Simulation summary

Within r2SCAN+rVV10, the (111) surface plane of La2 O1 Y2 in P4/mmm is found to have an E$_{vac}$ − E$_{F}$ of 3.33 eV.
Within r2SCAN, the (120) surface of Ti3Mo3B4 in Amm2 is found to have an E$_{vac}$ − E$_{F}$ of 4.47 eV.
The (10$\bar{1}$0) surface plane of NiAs-type PtSn in P6$_{3}$/mmc was studied in r2SCAN, where its E$_{vac}$ − E$_{F}$ equals 4.45 eV.
The (170) surface plane of Ca1 In2 Ni1 in Cmcm (no spin) was studied in r2SCAN, where its E$_{vac}$ − E$_{F}$ equals 3.27 eV.